Simulation summary

- monoclinic HfO2 (P21/c), S on O's site, on the O site with 3 Hf neighbours at a mean 2.08 Å, net spin 1 μB at charge +3 and 0 μB at charge +2: DD-r2SCAN (remark: it has rearranged away from the named sites; one charge is never the lowest (negative U)) transition level above valence band (+3/+2) 1.30 eV, transition level below conduction band (+3/+2) 5.28 eV
- diamond cubic silicon, substitutional thallium impurity: r2SCAN with HSE06 band edges (remark: spin-orbit coupling matters here, and is left out; this method missed its lab check) transition level above valence band (0/-1) 0.29 eV, transition level below conduction band (0/-1) 0.85 eV [experiment: Si (Fd-3m): defect level above the valence band = 246 meV (for Tl, acceptor, optical ionization energy), defect level above the valence band = 250 meV (for Tl, substitutional acceptor, 0/-)]
- zinc-blende gallium phosphide (#216), interstitial oxygen: r2SCAN with HSE06 band edges (remark: a charge may not be stable; a lower state may be missing) transition level above valence band (0/-2) 2.01 eV, transition level below conduction band (0/-2) 0.25 eV
- In on B's site beside an adatom of H in free-standing monolayer h-BN: HSE (remark: such values missed their lab check) transition level above valence band (+1/0) -0.17 eV, transition level relative to the vacuum level (+1/0) -6.73 eV, transition level above valence band (0/-1) 2.97 eV, transition level relative to the vacuum level (0/-1) -3.60 eV
- β-silicon nitride, substitutional phosphorus impurity at the silicon site, net spin moment: 0 μB for charge +1, 1 μB for charge 0: DD-r2SCAN (remark: one charge is never the lowest (negative U)) transition level above valence band (+1/0) 5.28 eV, transition level below conduction band (+1/0) 1.67 eV
- 4H-silicon carbide (#186), substitutional selenium impurity at the carbon site, at a hexagonal (h) C lattice site, total spin moment 0 μB in the +2 charge state and 1 μB in the +1 charge state: r²SCAN (remark: this method missed its lab check) transition level above valence band (+2/+1) 2.01 eV, transition level below conduction band (+2/+1) 0.60 eV
- monoclinic ZrO2 (P21/c), interstitial B: HSE (remark: a lower state may be missing; the host's gap may be too narrow; this method missed its lab check) transition level above valence band (+3/+1) 4.02 eV, transition level below conduction band (+3/+1) 1.25 eV, transition level above valence band (+1/-1) 4.80 eV, transition level below conduction band (+1/-1) 0.47 eV
- zinc-blende ZnSe, interstitial titanium: r2SCAN with HSE06 band edges (remark: a lower state may be missing; less sure for a partly filled d or f shell; the host's gap may be too narrow) transition level above valence band (+2/+1) 1.42 eV, transition level below conduction band (+2/+1) 1.00 eV
- anatase (titanium dioxide), substitutional iron impurity at the titanium site, ground-state structure at each charge state q: HSE (remark: not checked against measurements) transition level above valence band (0/-1) 1.13 eV, pressure coefficient of the transition level's height above the valence band (0/-1) 19 meV/GPa, pressure coefficient of the transition level's depth below the conduction band (0/-1) -20 meV/GPa
- ScAl7N8 (Cm), Cr on Sc's site, an ordered alloy: DD-RSH-CAM (remark: less sure for a partly filled d or f shell; this method missed its lab check) transition level above valence band (+1/0) 2.77 eV, transition level below conduction band (+1/0) 3.24 eV, transition level above valence band (0/-1) 4.21 eV, transition level below conduction band (0/-1) 1.81 eV
- zinc-blende Si<sub>0.5</sub>Ge<sub>0.5</sub>, germanium vacancy, ordered alloy, total magnetic moment 2 μB for q = -2 and 1 μB for q = -3: HSE (remark: the same atoms are lower as another defect; the spin is unsure; it has rearranged away from the named sites) transition level above valence band (-2/-3) 0.45 eV, transition level below conduction band (-2/-3) 0.64 eV
- single O-for-N substitution at an inner site of unsupported monolayer MoSi<sub>2</sub>N<sub>4</sub>: r2SCAN+rVV10+SOC (remark: depends on the cell's size; such values missed their lab check) transition level above valence band (0/-1) 2.31 eV, transition level below conduction band (0/-1) -0.40 eV, transition level relative to the vacuum level (0/-1) -3.17 eV
- diamond-cubic Ge (Fd-3m), Sn on Ge's site next to interstitial H, net spin 1 μB at charge 0 and 0 μB at charge -1: r²SCAN (remark: one charge is never the lowest (negative U); this method missed its lab check) transition level above valence band (0/-1) 0.11 eV, transition level below conduction band (0/-1) 0.34 eV
- substitutional In on the Sn site in freestanding 1T-SnS<sub>2</sub> monolayer: r2SCAN+rVV10+SOC (remark: one charge is never the lowest in HSE06 (negative U); such values missed their lab check) transition level above valence band (+1/0) 0.48 eV, transition level below conduction band (+1/0) 1.48 eV, transition level relative to the vacuum level (+1/0) -6.63 eV, transition level above valence band (0/-1) 0.52 eV, transition level below conduction band (0/-1) 1.43 eV, transition level relative to the vacuum level (0/-1) -6.59 eV
- tetragonal PTO (#99), substitutional silicon impurity at the oxygen site, Wyckoff 1b site, 1-fold coordinated by Ti, mean neighbour distance 1.76 Å: r2SCAN with HSE06 band edges (remark: a charge may not be stable; an unsure finite-size correction; a lower state may be missing; the host's gap is unsure) transition level above valence band (+6/+2) 2.34 eV, transition level below conduction band (+6/+2) 0.71 eV
- InGaZnO4 (P2/m), Re on Ga's site, with its cations ordered, net spin 2 μB at charge +2 and 3 μB at charge +1: r²SCAN (remark: one charge would lose its carrier to a band; this method missed its lab check) transition level above valence band (+2/+1) 1.95 eV, transition level below conduction band (+2/+1) -0.16 eV
- cubic Y2O3 (Ia-3), interstitial H next to interstitial H, in its lowest form at each charge: HSE (remark: the pair may not be bound; not checked against measurements) transition level above valence band (+2/0) 3.16 eV, pressure coefficient of the transition level's height above the valence band (+2/0) -2 meV/GPa, pressure coefficient of the transition level's depth below the conduction band (+2/0) 31 meV/GPa
- beta-Ga2O3 (C2/m), Pt on Ga's site, on the Ga site with 6 O neighbours at a mean 2.00 Å, net spin 1 μB at charge 0 and 0 μB at charge -1: DD-r2SCAN transition level above valence band (0/-1) 4.81 eV, transition level below conduction band (0/-1) 0.73 eV
- sulfur vacancy in an isolated 2H-phase MoS<sub>2</sub> monolayer stretched biaxially by 2%: dielectric-dependent range-separated hybrid r2SCAN (remark: such values missed their lab check) transition level above valence band (0/-1) 1.72 eV, transition level below conduction band (0/-1) 0.52 eV, transition level relative to the vacuum level (0/-1) -4.79 eV
- W-site Sn in free-standing 2H-WSe<sub>2</sub> single layer: rev-vdW-DF2 (remark: such values missed their lab check) transition level above valence band (-1/-2) 1.64 eV, transition level below conduction band (-1/-2) -0.05 eV, transition level relative to the vacuum level (-1/-2) -3.67 eV
- alpha-quartz silica (#154), interstitial iridium, spin state with total moment 0 μB for defect charge -1 and 1 μB for defect charge -2, metastable form of the defect at charge -2: HISS (remark: this method missed its lab check) transition level above valence band (-1/-2) 8.58 eV, transition level below conduction band (-1/-2) 0.39 eV
- Tl atom inserted into amorphous Si<sub>3</sub>N<sub>4</sub>, cell average, taking the minimum-energy configuration from each cell: r2SCAN+rVV10 on r2SCAN geometries (remark: not checked against measurements; a learned potential made the glass; the guest binds to a flaw of the glass in some cells; charge or spin leaves the guest in some cells; inside a band) transition level above valence band (+2/+1) -0.22 eV
- bixbyite In2O3 (Ia-3), Mo on In's site, on the In site with 6 O neighbours at a mean 2.19 Å, net spin 1 μB at charge +2 and 2 μB at charge +1, in a metastable form at charge +2: HSE transition level above valence band (+2/+1) 2.16 eV, transition level below conduction band (+2/+1) 0.45 eV
- rutile tin dioxide (#136), interstitial zinc: r2SCAN with HSE06 band edges + a hydrogenic model with r2SCAN's band mass (remark: a lower state may be missing; the host's gap may be too narrow) transition level above valence band (+2/+1) 2.75 eV, transition level below conduction band (+2/+1) 0.10 eV, transition level above valence band (+1/0) 2.83 eV, transition level below conduction band (+1/0) 0.02 eV